| Compound | Symmetry | Case | Functional | Remark | Result |
|---|---|---|---|---|---|
| SiO2 | Pmma | neutral Si vacancy (site 1 of 2), 36-atom cell | PBEsol+D3 | - | total magnetization of the cell 4 μB; maximum site-projected spin moment 0.923 μB |
| HHf3O8Sr3 | I4 | far configuration | DFT-r2SCAN | doubtful: the moment doesn't fit the electron count, so bands are partly filled on this k-mesh | total magnetization of the cell 1.25 μB; maximum site-projected spin moment 0.105 μB |
| Al3In3P5Sb | Cm | neutral P vacancy (site 4 of 5), supercell of 36 atoms | DFT-HSE06 | doubtful | total magnetization of the cell 0.250 μB; maximum site-projected spin moment 0.028 μB |
| wurtzite MgTe | - | Mg-site Co, 1-in-24 replacement | PBEsol+U | - | total magnetization of the cell 2.996 μB; maximum site-projected spin moment 2.563 μB |
| ordered AlP0.75As0.25 | Pmm2 | neutral As vacancy, supercell of 32 atoms | DFT-r2SCAN | - | total magnetization of the cell 1 μB; maximum site-projected spin moment 0.076 μB |
| CdO6Sb2 | P-31m | Sb-site Sn, 1-in-6 replacement | DFT-PBEsol | - | total magnetization of the cell 0.999 μB; maximum site-projected spin moment 0.083 μB |
| F6GaTl | R-3 | Ga-site Zn, 1-in-4 replacement | mBEEF | - | total magnetization of the cell 1 μB; maximum site-projected spin moment 0.217 μB |
| AlAs2B2P | Imm2 | neutral As vacancy, supercell of 30 atoms | DFT-r2SCAN | - | total magnetization of the cell 1 μB; maximum site-projected spin moment 0.229 μB |
| FeO3Rb3 | C2/m | Fe-site Co, 1-in-6 replacement | r2SCAN+rVV10 | - | total magnetization of the cell 1 μB; maximum site-projected spin moment 3.715 μB |
| Al4As5In3P2 | Cm | neutral Al vacancy (site 1 of 4), supercell of 42 atoms | DFT (LDA) | doubtful | total magnetization of the cell 0.000 μB; maximum site-projected spin moment 0.000 μB |
| BaFeO6I | P312 | neutral Ba interstitial, 27-atom cell | rMS-RPBEl | not the ground state | total magnetization of the cell 13 μB; maximum site-projected spin moment 3.949 μB |
| Cd4HgS4Se | P1 | Sb substituting for S (site 4 of 4), 1 in 16 | DFT-HSE06 | doubtful | total magnetization of the cell 1 μB |
| Mg2ZnO3 | I4/mmm | P substituting for O (next to 2 Mg and 4 Zn), 1 in 15 | DFT-r2SCAN | doubtful: the moment doesn't fit the electron count, so bands are partly filled on this k-mesh | total magnetization of the cell 0.751 μB; maximum site-projected spin moment 0.240 μB |
| BiO7Y3 | P-1 | Bi-site Ge (site 2 of 2), 1-in-4 replacement | r2SCAN+D3(BJ) | - | total magnetization of the cell 1 μB; maximum site-projected spin moment 0.221 μB |
| Ba3W2O9 | R-3c | As substituting for W, 1 in 4 | DFT (LDA) | - | total magnetization of the cell 0.999 μB; maximum site-projected spin moment 0.165 μB |
| pyrite-type O2Sn | Pa-3 | Sn-site Co, 1-in-8 replacement | PBEsol+SOC | - | total magnetization of the cell 1 μB; maximum site-projected spin moment 0.713 μB; largest absolute orbital contribution to an atom's magnetic moment 0.230 μB |
| Ag2FeIr3Rh10 | P4mm | pair arrangement: intermediate | DFT-HSE06 | doubtful | total magnetization of the cell 9.103 μB |
| CSi | P3m1 | Si-site Li (site 5 of 5), 1-in-35 replacement | HLE17 | - | total magnetization of the cell 3 μB; maximum site-projected spin moment 0.427 μB |
| ScBr3 | - | Se substituting for Br in a sheet, 4.17% Se | DFT-r2SCAN | - | total magnetization of the cell 1 μB; maximum site-projected spin moment 0.647 μB |
| MoSe2Te2W | P3m1 | Te-site Bi (site 2 of 4), 1-in-12 replacement | DFT-r2SCAN | doubtful | total magnetization of the cell 0.243 μB; maximum site-projected spin moment 0.036 μB |
| CsRbS4Sb2 | C2 | neutral Sb vacancy (2-fold site), supercell of 32 atoms | r2SCAN+rVV10 | - | total magnetization of the cell 1 μB; maximum site-projected spin moment 0.088 μB |
| CaCu2S4Si | I-42m | Cu-site Co, 1-in-8 replacement | DFT-r2SCAN | - | total magnetization of the cell 2 μB; maximum site-projected spin moment 1.815 μB |
| AgCNO | Cmcm | O-site Cl, doped with 12.5% chlorine | DFT (LDA) | doubtful: the moment doesn't fit the electron count, so bands are partly filled on this k-mesh | total magnetization of the cell 0.807 μB; maximum site-projected spin moment 0.174 μB |
| wolframite-type InNbO4 | - | Nb-site Zn, 1-in-4 replacement | SCAN+rVV10 | - | total magnetization of the cell 3 μB; maximum site-projected spin moment 0.735 μB |
| ClH2HgN | Pmma | neutral N vacancy, supercell of 40 atoms | r2SCAN+D3(BJ) | - | total magnetization of the cell 0.999 μB; maximum site-projected spin moment 0.145 μB |
| BiF6Na | R-3 | Na-site Ba, 1-in-4 replacement | r2SCAN+D3(BJ) | doubtful | total magnetization of the cell 0.924 μB |
| BN | P-6m2 | neutral B vacancy (site 2 of 2), supercell of 48 atoms | r2SCAN+rVV10 | - | total magnetization of the cell 3 μB; maximum site-projected spin moment 0.446 μB |
| I6Mg2V | P-1 | I-site S (next to 3 Mg), 1-in-24 replacement | DFT (LDA) | - | total magnetization of the cell 11 μB; maximum site-projected spin moment 2.645 μB |
| Cl2IK | C2/c | neutral I vacancy, supercell of 32 atoms | DFT-PBEsol | doubtful: the moment doesn't fit the electron count, so bands are partly filled on this k-mesh | total magnetization of the cell 0.539 μB; maximum site-projected spin moment 0.120 μB |
| Br4ORbV | C2 | neutral interstitial H atom, supercell of 28 atoms | r2SCAN+D3(BJ) | - | total magnetization of the cell 1 μB |
| LuO4V | C2/c | Lu-site Ru, 1-in-4 replacement | TM | - | total magnetization of the cell 1 μB; maximum site-projected spin moment 0.798 μB |
| ferroelectric LiTaO3 | R3c | Zn substituting for Ta, 1 in 8 | DFT-PBEsol | - | total magnetization of the cell 3 μB; maximum site-projected spin moment 0.529 μB |